Simulation summary

- HfO2(-111) (monoclinic, hydroxylated, 2.3 terminal OH + 2.3 bridging OH + 2.3 H2O per nm²), O atom (bonded to C, and to Hf of the surface) of intact adsorbed acetic acid, coverage 0.76 × 10¹⁴ cm⁻²: PBEsol ΔSCF on r²SCAN+rVV10 geometries (remark: its lab check passed, but had no case like this; at best metastable, as a reacted form is lower) O 1s binding energy (referenced to the vacuum level of the adsorbate-free surface, calibrated to one measured line) 537.45 eV, O 1s core-level shift with respect to the substrate line 2.56 eV